DFT results

crystal	space group	system	method	remark	result
Al$_{3}$Lu	No. 221	randomly placed Lu vacancies, 23% of Lu sites, equivalent to 5.8 per 100 total lattice sites	PBEsol	-	rms displacement u$_{rms}$ of atoms from their lattice sites 0.10 Å; largest principal strain against the perfect crystal at equal volume (in any cell, uncertain by up to 2 points) 0.3 %
pristine Ir(111)	-	surface Ir atom (bonded to 9 Ir, and to N of the adsorbate; 0.2 Å above the adsorbate-free surface's top heavy atom; one of 2 alike) beside intact adsorbed Hf(NMe2)4, θ = 0.98 nm⁻²	r²SCAN+rVV10	-	shortest Ir–Ir bond length 2.73 Å; largest bonded Ir–Ir distance 2.79 Å; length of the Ir-N bond to the adsorbed species 2.12 Å
Al$_{2}$O$_{3}$/InAs(001) stack (In-terminated substrate)	-	mean line of the regular In atoms inside the InAs in a stack	PBEsol ΔSCF on HSE06 geometries	one small model of the interface	In 3d ΔBE, solid (vs. InAs VBM) minus InCl$_{3}$ gas (vs. vacuum level) -9.03 eV
cation-codoped polar orthorhombic ZrO$_{2}$ containing In (6.25% of cation sites) and Nb (6.25% of cation sites)	-	σ = 0, single SQS configuration, Zr$_{28}$In$_{2}$Nb$_{2}$O$_{64}$	HSE06	not checked against measurements	tr(ε$_{∞}$)/3 4.73
rhodium	No. 225	pulled along [100] under a steady isostatic pressure of 4 GPa, otherwise free to deform, stress and strain zeroed after pressurization	r2SCAN	run without spin, though a magnetic state lies lower at the highest stress	enthalpy change ΔH at a tensile strain of 1% 1.4 meV/atom; enthalpy change ΔH at a tensile strain of 2.5% 8.8 meV/atom; enthalpy change ΔH at a tensile strain of 5% 34.0 meV/atom; enthalpy change ΔH at a tensile strain of 7.5% 73.4 meV/atom; enthalpy change ΔH at a tensile strain of 10% 124.7 meV/atom
ZnO:Ti (P63mc, [Ti] = 2.6×10²¹ cm⁻³, 6.25% of Zn sites)	-	non-SOC calculation, ordered array of neutral impurities, host at its undoped r2SCAN lattice constants	HSE06 on r²SCAN geometries	not checked against measurements	magnetic moment per dopant atom 1.2 μB; atom-resolved magnetic moment M(Ti) 0.89 μB; magnetic moment on the neighbours of Ti 0.01 μB
an isolated pair of neutral P and Tl atoms	-	lowest electronic state found, head-on collision, by centre-of-mass energy	scalar-relativistic LDA	not checked against measurements; lacks spin-orbit coupling, which matters here	classical turning point at 1 eV 1.830 Å; classical turning point at 3 eV 1.732 Å; classical turning point at 10 eV 1.557 Å; classical turning point at 30 eV 1.337 Å; classical turning point at 100 eV 1.068 Å
rutile GeO2	P42/mnm	N on O's site, charge 0, spin 1/2, about C2v symmetry, nucleus: Ge with 5 O at 1.88 to 1.89 Å and 1 N at 1.93 Å, 1.93 Å from the atom with the most spin	PBEsol on HSE06 geometries	the isotropic part lacks core polarization	isotropic component of the germanium-73 hyperfine tensor 13.9 MHz; ⁷³Ge anisotropic hf coupling A$_{aniso}$ (A∥ = A$_{iso}$ + 2A_aniso) 0.33 MHz
Si$_{0.75}$Ge$_{0.25}$(001)-2×1 with co-adsorbed H on surrounding sites	-	reaction SiHCl3(g) → SiHCl2* + Cl* (dissociative adsorption) at the two atoms of one dimer (bare Si and bare Si), surface supercell of 2.41 nm²	transition-state theory on HSE06-D3(BJ)//r²SCAN+rVV10	r2SCAN+rVV10 missed its lab check on barriers; one random arrangement of the alloy	log10 of the gas-surface reaction rate in s⁻¹ per free site at a reactant gas pressure of 1 Torr and 400 °C 3.3; log10 of the gas-surface reaction rate in s⁻¹ per free site at a reactant gas pressure of 1 Torr and 600 °C 2.9; log10 of the gas-surface reaction rate in s⁻¹ per free site at a reactant gas pressure of 1 Torr and 800 °C 2.6; log10 of the gas-surface reaction rate in s⁻¹ per free site at a reactant gas pressure of 1 Torr and 1000 °C 2.5; base-10 logarithm of the rate constant (s⁻¹) at 400 °C, with the adsorbed state as the initial state 10.7; base-10 logarithm of the rate constant (s⁻¹) at 600 °C, with the adsorbed state as the initial state 11.0
freestanding (100) film of orthorhombic TiO$_{2}$ (brookite, space group Pbca) with a thickness of 8 cation layers	-	indices defined for lattice constants 9.2, 5.4, 5.1 Å, nothing adsorbed	r²SCAN+rVV10	the same calculation in HSE06 missed its lab check; the k-mesh can miss a band edge	depth of the bulk valence band maximum below the average of the two surface vacuum levels 7.99 eV
Ta_W substitutional impurity in unsupported Janus monolayer WSSe with 2H structure	-	-	r²SCAN+rVV10+SOC	a carrier spreads over the cell; such values missed their lab check	(0/−) thermodynamic transition level above the valence band edge 0.41 eV; (0/−) thermodynamic transition level below the conduction band edge 1.17 eV; absolute (0/-1) transition level (vacuum level = 0) -5.02 eV
surface site with coordination number 5 on α-AlF$_{3}$(01$\bar{1}$2)	-	ligand transfer F* + SiHCl(CH3)2 → Cl* + SiHF(CH3)2, which hands Cl to a top Al atom (originally bonded to 5 F), cell area 1.92 nm²	ωB97M-V//r²SCAN+rVV10	r2SCAN+rVV10 missed its lab check on barriers	activation energy from the adsorbed state 0.60 eV; TS energy relative to separated reactants -0.50 eV; reverse activation barrier relative to the adsorbed products 0.47 eV